We ran PBEsol on Al2 Ni1 Ti1 [Fm-3m] (under an applied pressure of 4.5 GPa) and found that its cell volume per atom is 13.3 Å3/atom.
When C1 Ti1 W1 [R3m] (in the unit cell of ZrTiC) is calculated with SCAN, the calculated VBM–CBM gap is 0.00 eV.